Crystal; Symmetry; System; Method; Result
CsZnSb; P2₁/c; temperature: 300; Boltzmann equation in PET-MAD, on a structure that the potential relaxed and DFT didn't; "orientationally averaged κph at room temperature from the BTE with MLIP force constants 0.80 W/m·K; maximum directional lattice thermal conductivity κ_lat at room temperature (BTE with MLIP force constants) 1.12 W/m·K; lattice contribution to the thermal conductivity at room temperature, minimized over direction (Boltzmann equation, ML interatomic potential) 0.58 W/m·K; ratio of maximum to minimum directional lattice thermal conductivity at room temperature from the Boltzmann transport equation with a machine learning interatomic potential 1.92; MLIP-BTE average κ_lat at room temperature with no isotope scattering 0.81 W/m·K; mean relative phonon linewidth at room temperature (BTE, machine-learning potential) 2.4 %"
HfAs₂Se₂; P3̄m1; temperature: 300; Boltzmann equation in PET-MAD, on a structure that the potential relaxed and DFT didn't; "orientationally averaged κph at room temperature from the BTE with MLIP force constants 10.96 W/m·K; maximum directional lattice thermal conductivity κ_lat at room temperature (BTE with MLIP force constants) 16.24 W/m·K; lattice contribution to the thermal conductivity at room temperature, minimized over direction (Boltzmann equation, ML interatomic potential) 0.40 W/m·K; ratio of maximum to minimum directional lattice thermal conductivity at room temperature from the Boltzmann transport equation with a machine learning interatomic potential 40.79; MLIP-BTE average κ_lat at room temperature with no isotope scattering 11.01 W/m·K; mean relative phonon linewidth at room temperature (BTE, machine-learning potential) 1.8 %"
La6WO12; R-3; temperature: 300; Boltzmann equation in PET-MAD, on a structure that the potential relaxed and DFT didn't; "orientationally averaged κph at room temperature from the BTE with MLIP force constants 2.89 W/m·K; maximum directional lattice thermal conductivity κ_lat at room temperature (BTE with MLIP force constants) 3.35 W/m·K; lattice contribution to the thermal conductivity at room temperature, minimized over direction (Boltzmann equation, ML interatomic potential) 2.66 W/m·K; ratio of maximum to minimum directional lattice thermal conductivity at room temperature from the Boltzmann transport equation with a machine learning interatomic potential 1.26; MLIP-BTE average κ_lat at room temperature with no isotope scattering 2.89 W/m·K; mean relative phonon linewidth at room temperature (BTE, machine-learning potential) 3.4 %"
LaYGeI₂; P3m1; temperature: 300; Boltzmann equation in PET-MAD, on a structure that the potential relaxed and DFT didn't; "orientationally averaged κph at room temperature from the BTE with MLIP force constants 2.84 W/m·K; maximum directional lattice thermal conductivity κ_lat at room temperature (BTE with MLIP force constants) 4.16 W/m·K; lattice contribution to the thermal conductivity at room temperature, minimized over direction (Boltzmann equation, ML interatomic potential) 0.20 W/m·K; ratio of maximum to minimum directional lattice thermal conductivity at room temperature from the Boltzmann transport equation with a machine learning interatomic potential 20.57; MLIP-BTE average κ_lat at room temperature with no isotope scattering 2.85 W/m·K; mean relative phonon linewidth at room temperature (BTE, machine-learning potential) 1.5 %"
inverse perovskite Sr₃GeO; Pnma; temperature: 300; Boltzmann equation in PET-MAD, on a structure that the potential relaxed and DFT didn't; "orientationally averaged κph at room temperature from the BTE with MLIP force constants 2.38 W/m·K; maximum directional lattice thermal conductivity κ_lat at room temperature (BTE with MLIP force constants) 2.59 W/m·K; lattice contribution to the thermal conductivity at room temperature, minimized over direction (Boltzmann equation, ML interatomic potential) 2.21 W/m·K; ratio of maximum to minimum directional lattice thermal conductivity at room temperature from the Boltzmann transport equation with a machine learning interatomic potential 1.17; MLIP-BTE average κ_lat at room temperature with no isotope scattering 2.40 W/m·K; mean relative phonon linewidth at room temperature (BTE, machine-learning potential) 2.2 %"
Bi6TeO12; R-3; temperature: 300; Boltzmann equation in PET-MAD, on a structure that the potential relaxed and DFT didn't; "orientationally averaged κph at room temperature from the BTE with MLIP force constants 2.06 W/m·K; maximum directional lattice thermal conductivity κ_lat at room temperature (BTE with MLIP force constants) 3.07 W/m·K; MLIP-BTE average κ_lat at room temperature with no isotope scattering 2.06 W/m·K; mean relative phonon linewidth at room temperature (BTE, machine-learning potential) 3.7 %; relative coherence contribution to the lattice thermal conductivity at room temperature (BTE, machine-learned potential) 18 %; 4-phonon scattering normalised by total scattering for heat-transporting modes at room temperature (phonon Boltzmann equation, MLFF) 9 %"
Th₂O₂SeS; P4/nmm; temperature: 300; Boltzmann equation in PET-MAD, on a structure that the potential relaxed and DFT didn't; "orientationally averaged κph at room temperature from the BTE with MLIP force constants 6.36 W/m·K; maximum directional lattice thermal conductivity κ_lat at room temperature (BTE with MLIP force constants) 8.40 W/m·K; lattice contribution to the thermal conductivity at room temperature, minimized over direction (Boltzmann equation, ML interatomic potential) 2.30 W/m·K; ratio of maximum to minimum directional lattice thermal conductivity at room temperature from the Boltzmann transport equation with a machine learning interatomic potential 3.65; MLIP-BTE average κ_lat at room temperature with no isotope scattering 6.46 W/m·K; mean relative phonon linewidth at room temperature (BTE, machine-learning potential) 1.1 %"
Li2CdSiO4; I-42m; temperature: 300; Boltzmann equation in PET-MAD, on a structure that the potential relaxed and DFT didn't; "orientationally averaged κph at room temperature from the BTE with MLIP force constants 8.72 W/m·K; maximum directional lattice thermal conductivity κ_lat at room temperature (BTE with MLIP force constants) 10.54 W/m·K; lattice contribution to the thermal conductivity at room temperature, minimized over direction (Boltzmann equation, ML interatomic potential) 5.10 W/m·K; ratio of maximum to minimum directional lattice thermal conductivity at room temperature from the Boltzmann transport equation with a machine learning interatomic potential 2.07; MLIP-BTE average κ_lat at room temperature with no isotope scattering 8.96 W/m·K; mean relative phonon linewidth at room temperature (BTE, machine-learning potential) 1.8 %"
Ga₂UO₆; P3̄1m; temperature: 300; Boltzmann equation in PET-OMat, on a structure that the potential relaxed and DFT didn't; "orientationally averaged κph at room temperature from the BTE with MLIP force constants 10.15 W/m·K; maximum directional lattice thermal conductivity κ_lat at room temperature (BTE with MLIP force constants) 10.93 W/m·K; lattice contribution to the thermal conductivity at room temperature, minimized over direction (Boltzmann equation, ML interatomic potential) 9.76 W/m·K; ratio of maximum to minimum directional lattice thermal conductivity at room temperature from the Boltzmann transport equation with a machine learning interatomic potential 1.12; MLIP-BTE average κ_lat at room temperature with no isotope scattering 10.17 W/m·K; mean relative phonon linewidth at room temperature (BTE, machine-learning potential) 2.5 %"
La2ZnSiO6; R-3; temperature: 300, grain: 20; Boltzmann equation in PET-MAD, on a structure that the potential relaxed and DFT didn't; "orientationally averaged κph at room temperature from the BTE with MLIP force constants 2.83 W/m·K; maximum directional lattice thermal conductivity κ_lat at room temperature (BTE with MLIP force constants) 3.47 W/m·K; lattice contribution to the thermal conductivity at room temperature, minimized over direction (Boltzmann equation, ML interatomic potential) 2.51 W/m·K; ratio of maximum to minimum directional lattice thermal conductivity at room temperature from the Boltzmann transport equation with a machine learning interatomic potential 1.38; MLIP-BTE average κ_lat at room temperature with no isotope scattering 2.85 W/m·K; mean relative phonon linewidth at room temperature (BTE, machine-learning potential) 3.6 %"
ScGaO₃; R3c; temperature: 300; Boltzmann equation in PET-OMAD, on a structure that the potential relaxed and DFT didn't; "orientationally averaged κph at room temperature from the BTE with MLIP force constants 8.57 W/m·K; maximum directional lattice thermal conductivity κ_lat at room temperature (BTE with MLIP force constants) 8.69 W/m·K; lattice contribution to the thermal conductivity at room temperature, minimized over direction (Boltzmann equation, ML interatomic potential) 8.51 W/m·K; ratio of maximum to minimum directional lattice thermal conductivity at room temperature from the Boltzmann transport equation with a machine learning interatomic potential 1.02; MLIP-BTE average κ_lat at room temperature with no isotope scattering 8.60 W/m·K; mean relative phonon linewidth at room temperature (BTE, machine-learning potential) 2.5 %"
La₄GeAs₂I₂; P3̄m1; temperature: 300; Boltzmann equation in PET-MAD, on a structure that the potential relaxed and DFT didn't; "orientationally averaged κph at room temperature from the BTE with MLIP force constants 2.03 W/m·K; maximum directional lattice thermal conductivity κ_lat at room temperature (BTE with MLIP force constants) 2.97 W/m·K; MLIP-BTE average κ_lat at room temperature with no isotope scattering 2.04 W/m·K; mean relative phonon linewidth at room temperature (BTE, machine-learning potential) 1.3 %; relative coherence contribution to the lattice thermal conductivity at room temperature (BTE, machine-learned potential) 3 %; 4-phonon scattering normalised by total scattering for heat-transporting modes at room temperature (phonon Boltzmann equation, MLFF) 9 %"
Be2PdS3; P-4m2; temperature: 300; Boltzmann equation in PET-MAD, on a structure that the potential relaxed and DFT didn't; "orientationally averaged κph at room temperature from the BTE with MLIP force constants 37.93 W/m·K; maximum directional lattice thermal conductivity κ_lat at room temperature (BTE with MLIP force constants) 51.32 W/m·K; lattice contribution to the thermal conductivity at room temperature, minimized over direction (Boltzmann equation, ML interatomic potential) 11.13 W/m·K; ratio of maximum to minimum directional lattice thermal conductivity at room temperature from the Boltzmann transport equation with a machine learning interatomic potential 4.61; MLIP-BTE average κ_lat at room temperature with no isotope scattering 41.35 W/m·K; mean relative phonon linewidth at room temperature (BTE, machine-learning potential) 0.3 %"
BaGa2Se2S2; Cccm; temperature: 300; Boltzmann equation in PET-MAD, on a structure that the potential relaxed and DFT didn't; "orientationally averaged κph at room temperature from the BTE with MLIP force constants 2.72 W/m·K; maximum directional lattice thermal conductivity κ_lat at room temperature (BTE with MLIP force constants) 4.63 W/m·K; lattice contribution to the thermal conductivity at room temperature, minimized over direction (Boltzmann equation, ML interatomic potential) 1.63 W/m·K; ratio of maximum to minimum directional lattice thermal conductivity at room temperature from the Boltzmann transport equation with a machine learning interatomic potential 2.85; MLIP-BTE average κ_lat at room temperature with no isotope scattering 2.76 W/m·K; mean relative phonon linewidth at room temperature (BTE, machine-learning potential) 1.8 %"
MgCrO4; Cmcm; temperature: 300; Boltzmann equation in PET-MAD, on a structure that the potential relaxed and DFT didn't; "orientationally averaged κph at room temperature from the BTE with MLIP force constants 8.20 W/m·K; maximum directional lattice thermal conductivity κ_lat at room temperature (BTE with MLIP force constants) 11.46 W/m·K; lattice contribution to the thermal conductivity at room temperature, minimized over direction (Boltzmann equation, ML interatomic potential) 6.05 W/m·K; ratio of maximum to minimum directional lattice thermal conductivity at room temperature from the Boltzmann transport equation with a machine learning interatomic potential 1.89; MLIP-BTE average κ_lat at room temperature with no isotope scattering 8.28 W/m·K; mean relative phonon linewidth at room temperature (BTE, machine-learning potential) 1.7 %"
Ba₄AgPbP; I2₁2₁2₁; temperature: 300; Boltzmann equation in PET-MAD, on a structure that the potential relaxed and DFT didn't; "orientationally averaged κph at room temperature from the BTE with MLIP force constants 0.32 W/m·K; maximum directional lattice thermal conductivity κ_lat at room temperature (BTE with MLIP force constants) 0.36 W/m·K; lattice contribution to the thermal conductivity at room temperature, minimized over direction (Boltzmann equation, ML interatomic potential) 0.28 W/m·K; ratio of maximum to minimum directional lattice thermal conductivity at room temperature from the Boltzmann transport equation with a machine learning interatomic potential 1.28; MLIP-BTE average κ_lat at room temperature with no isotope scattering 0.32 W/m·K; mean relative phonon linewidth at room temperature (BTE, machine-learning potential) 7.1 %"
RbAgCdTe₂; Pnma; temperature: 300; Boltzmann equation in PET-MAD, on a structure that the potential relaxed and DFT didn't; "orientationally averaged κph at room temperature from the BTE with MLIP force constants 0.43 W/m·K; maximum directional lattice thermal conductivity κ_lat at room temperature (BTE with MLIP force constants) 0.50 W/m·K; lattice contribution to the thermal conductivity at room temperature, minimized over direction (Boltzmann equation, ML interatomic potential) 0.38 W/m·K; ratio of maximum to minimum directional lattice thermal conductivity at room temperature from the Boltzmann transport equation with a machine learning interatomic potential 1.30; MLIP-BTE average κ_lat at room temperature with no isotope scattering 0.43 W/m·K; mean relative phonon linewidth at room temperature (BTE, machine-learning potential) 6.8 %"
RhSiS; P2₁/c; temperature: 300; Boltzmann equation in PET-MAD, on a structure that the potential relaxed and DFT didn't; "orientationally averaged κph at room temperature from the BTE with MLIP force constants 19.87 W/m·K; maximum directional lattice thermal conductivity κ_lat at room temperature (BTE with MLIP force constants) 22.57 W/m·K; lattice contribution to the thermal conductivity at room temperature, minimized over direction (Boltzmann equation, ML interatomic potential) 17.08 W/m·K; ratio of maximum to minimum directional lattice thermal conductivity at room temperature from the Boltzmann transport equation with a machine learning interatomic potential 1.32; MLIP-BTE average κ_lat at room temperature with no isotope scattering 20.02 W/m·K; mean relative phonon linewidth at room temperature (BTE, machine-learning potential) 0.5 %"
ZnSc₂O₄; R3m; temperature: 300; Boltzmann equation in PET-MAD, on a structure that the potential relaxed and DFT didn't; "orientationally averaged κph at room temperature from the BTE with MLIP force constants 7.32 W/m·K; maximum directional lattice thermal conductivity κ_lat at room temperature (BTE with MLIP force constants) 7.91 W/m·K; lattice contribution to the thermal conductivity at room temperature, minimized over direction (Boltzmann equation, ML interatomic potential) 6.15 W/m·K; ratio of maximum to minimum directional lattice thermal conductivity at room temperature from the Boltzmann transport equation with a machine learning interatomic potential 1.29; MLIP-BTE average κ_lat at room temperature with no isotope scattering 7.40 W/m·K; mean relative phonon linewidth at room temperature (BTE, machine-learning potential) 3.5 %"
Cs3Cu3P2; R-3m; temperature: 300; Boltzmann equation in PET-MAD, on a structure that the potential relaxed and DFT didn't; "orientationally averaged κph at room temperature from the BTE with MLIP force constants 1.11 W/m·K; maximum directional lattice thermal conductivity κ_lat at room temperature (BTE with MLIP force constants) 1.13 W/m·K; lattice contribution to the thermal conductivity at room temperature, minimized over direction (Boltzmann equation, ML interatomic potential) 1.07 W/m·K; ratio of maximum to minimum directional lattice thermal conductivity at room temperature from the Boltzmann transport equation with a machine learning interatomic potential 1.06; MLIP-BTE average κ_lat at room temperature with no isotope scattering 1.11 W/m·K; mean relative phonon linewidth at room temperature (BTE, machine-learning potential) 3.1 %"
NaCo₂AuO₄; P6̄m2; temperature: 300; Boltzmann equation in PET-MAD (on a structure that the potential relaxed and DFT didn't); "orientationally averaged κph at room temperature from the BTE with MLIP force constants 41.00 W/m·K; maximum directional lattice thermal conductivity κ_lat at room temperature (BTE with MLIP force constants) 58.20 W/m·K; lattice contribution to the thermal conductivity at room temperature, minimized over direction (Boltzmann equation, ML interatomic potential) 6.60 W/m·K; ratio of maximum to minimum directional lattice thermal conductivity at room temperature from the Boltzmann transport equation with a machine learning interatomic potential 8.85; MLIP-BTE average κ_lat at room temperature with no isotope scattering 41.00 W/m·K; mean relative phonon linewidth at room temperature (BTE, machine-learning potential) 0.7 %"
CsRbNaPO₄; P2₁/m; temperature: 300; Boltzmann equation in PET-MAD, on a structure that the potential relaxed and DFT didn't; "orientationally averaged κph at room temperature from the BTE with MLIP force constants 0.75 W/m·K; maximum directional lattice thermal conductivity κ_lat at room temperature (BTE with MLIP force constants) 0.84 W/m·K; lattice contribution to the thermal conductivity at room temperature, minimized over direction (Boltzmann equation, ML interatomic potential) 0.63 W/m·K; ratio of maximum to minimum directional lattice thermal conductivity at room temperature from the Boltzmann transport equation with a machine learning interatomic potential 1.33; MLIP-BTE average κ_lat at room temperature with no isotope scattering 0.75 W/m·K; mean relative phonon linewidth at room temperature (BTE, machine-learning potential) 7.3 %"
Cs2Zn10P3Br13; Cm; temperature: 300; Boltzmann equation in PET-MAD, on a structure that the potential relaxed and DFT didn't; "orientationally averaged κph at room temperature from the BTE with MLIP force constants 0.28 W/m·K; maximum directional lattice thermal conductivity κ_lat at room temperature (BTE with MLIP force constants) 0.30 W/m·K; lattice contribution to the thermal conductivity at room temperature, minimized over direction (Boltzmann equation, ML interatomic potential) 0.26 W/m·K; ratio of maximum to minimum directional lattice thermal conductivity at room temperature from the Boltzmann transport equation with a machine learning interatomic potential 1.16; MLIP-BTE average κ_lat at room temperature with no isotope scattering 0.29 W/m·K; mean relative phonon linewidth at room temperature (BTE, machine-learning potential) 5.6 %"
CsBaSb; Pnma; temperature: 300; Boltzmann equation in PET-OMAD, on a structure that the potential relaxed and DFT didn't; "orientationally averaged κph at room temperature from the BTE with MLIP force constants 0.66 W/m·K; maximum directional lattice thermal conductivity κ_lat at room temperature (BTE with MLIP force constants) 0.82 W/m·K; lattice contribution to the thermal conductivity at room temperature, minimized over direction (Boltzmann equation, ML interatomic potential) 0.45 W/m·K; ratio of maximum to minimum directional lattice thermal conductivity at room temperature from the Boltzmann transport equation with a machine learning interatomic potential 1.83; MLIP-BTE average κ_lat at room temperature with no isotope scattering 0.66 W/m·K; mean relative phonon linewidth at room temperature (BTE, machine-learning potential) 2.7 %"
AlHfF7; Cmme; temperature: 300; Boltzmann equation in PET-MAD, on a structure that the potential relaxed and DFT didn't; "orientationally averaged κph at room temperature from the BTE with MLIP force constants 7.18 W/m·K; maximum directional lattice thermal conductivity κ_lat at room temperature (BTE with MLIP force constants) 10.03 W/m·K; lattice contribution to the thermal conductivity at room temperature, minimized over direction (Boltzmann equation, ML interatomic potential) 5.10 W/m·K; ratio of maximum to minimum directional lattice thermal conductivity at room temperature from the Boltzmann transport equation with a machine learning interatomic potential 1.97; MLIP-BTE average κ_lat at room temperature with no isotope scattering 7.19 W/m·K; mean relative phonon linewidth at room temperature (BTE, machine-learning potential) 2.5 %"
Be₂ZrF₈; I4̄; temperature: 300; Boltzmann equation in PET-OMAD (on a structure that the potential relaxed and DFT didn't); "orientationally averaged κph at room temperature from the BTE with MLIP force constants 6.30 W/m·K; maximum directional lattice thermal conductivity κ_lat at room temperature (BTE with MLIP force constants) 7.10 W/m·K; lattice contribution to the thermal conductivity at room temperature, minimized over direction (Boltzmann equation, ML interatomic potential) 4.70 W/m·K; ratio of maximum to minimum directional lattice thermal conductivity at room temperature from the Boltzmann transport equation with a machine learning interatomic potential 1.50; MLIP-BTE average κ_lat at room temperature with no isotope scattering 6.30 W/m·K; mean relative phonon linewidth at room temperature (BTE, machine-learning potential) 1.9 %"
Ca₃Cu₂Al₂As₄; R3̄m; temperature: 300; Boltzmann equation in PET-MAD, on a structure that the potential relaxed and DFT didn't; "orientationally averaged κph at room temperature from the BTE with MLIP force constants 5.46 W/m·K; MLIP-BTE average κ_lat at room temperature with no isotope scattering 5.51 W/m·K; mean relative phonon linewidth at room temperature (BTE, machine-learning potential) 1.2 %; relative coherence contribution to the lattice thermal conductivity at room temperature (BTE, machine-learned potential) 4 %; 4-phonon scattering normalised by total scattering for heat-transporting modes at room temperature (phonon Boltzmann equation, MLFF) 7 %; phonon mean free path at 50% cumulative lattice thermal conductivity at room temperature (BTE, machine-learning potential) 25.0 nm"
Pb₂YSbO₆; C2/c; temperature: 300; Boltzmann equation in PET-OMat, on a structure that the potential relaxed and DFT didn't; "orientationally averaged κph at room temperature from the BTE with MLIP force constants 1.09 W/m·K; maximum directional lattice thermal conductivity κ_lat at room temperature (BTE with MLIP force constants) 1.18 W/m·K; lattice contribution to the thermal conductivity at room temperature, minimized over direction (Boltzmann equation, ML interatomic potential) 1.01 W/m·K; ratio of maximum to minimum directional lattice thermal conductivity at room temperature from the Boltzmann transport equation with a machine learning interatomic potential 1.16; MLIP-BTE average κ_lat at room temperature with no isotope scattering 1.09 W/m·K; mean relative phonon linewidth at room temperature (BTE, machine-learning potential) 6.9 %"
Mg₂PtO₄; Cmmm; temperature: 300; Boltzmann equation in PET-OMAD, on a structure that the potential relaxed and DFT didn't; "orientationally averaged κph at room temperature from the BTE with MLIP force constants 22.63 W/m·K; maximum directional lattice thermal conductivity κ_lat at room temperature (BTE with MLIP force constants) 43.09 W/m·K; lattice contribution to the thermal conductivity at room temperature, minimized over direction (Boltzmann equation, ML interatomic potential) 11.85 W/m·K; ratio of maximum to minimum directional lattice thermal conductivity at room temperature from the Boltzmann transport equation with a machine learning interatomic potential 3.64; MLIP-BTE average κ_lat at room temperature with no isotope scattering 23.15 W/m·K; mean relative phonon linewidth at room temperature (BTE, machine-learning potential) 1.5 %"
RbSrSb; P6₃/mmc; temperature: 300; Boltzmann equation in PET-MAD, on a structure that the potential relaxed and DFT didn't; "orientationally averaged κph at room temperature from the BTE with MLIP force constants 1.26 W/m·K; maximum directional lattice thermal conductivity κ_lat at room temperature (BTE with MLIP force constants) 1.27 W/m·K; lattice contribution to the thermal conductivity at room temperature, minimized over direction (Boltzmann equation, ML interatomic potential) 1.26 W/m·K; ratio of maximum to minimum directional lattice thermal conductivity at room temperature from the Boltzmann transport equation with a machine learning interatomic potential 1.00; MLIP-BTE average κ_lat at room temperature with no isotope scattering 1.27 W/m·K; mean relative phonon linewidth at room temperature (BTE, machine-learning potential) 3.6 %"
LiCu₂VS₄; Fmm2; temperature: 300; Boltzmann equation in PET-MAD, on a structure that the potential relaxed and DFT didn't; "orientationally averaged κph at room temperature from the BTE with MLIP force constants 5.28 W/m·K; maximum directional lattice thermal conductivity κ_lat at room temperature (BTE with MLIP force constants) 7.34 W/m·K; lattice contribution to the thermal conductivity at room temperature, minimized over direction (Boltzmann equation, ML interatomic potential) 1.80 W/m·K; ratio of maximum to minimum directional lattice thermal conductivity at room temperature from the Boltzmann transport equation with a machine learning interatomic potential 4.06; MLIP-BTE average κ_lat at room temperature with no isotope scattering 5.32 W/m·K; mean relative phonon linewidth at room temperature (BTE, machine-learning potential) 2.2 %"
GaAlN₂; P4̄m2; temperature: 300; Boltzmann equation in PET-MAD (on a structure that the potential relaxed and DFT didn't); "orientationally averaged κph at room temperature from the BTE with MLIP force constants 102.5 W/m·K; maximum directional lattice thermal conductivity κ_lat at room temperature (BTE with MLIP force constants) 121.5 W/m·K; lattice contribution to the thermal conductivity at room temperature, minimized over direction (Boltzmann equation, ML interatomic potential) 64.7 W/m·K; ratio of maximum to minimum directional lattice thermal conductivity at room temperature from the Boltzmann transport equation with a machine learning interatomic potential 1.88; MLIP-BTE average κ_lat at room temperature with no isotope scattering 112.1 W/m·K; mean relative phonon linewidth at room temperature (BTE, machine-learning potential) 0.2 %"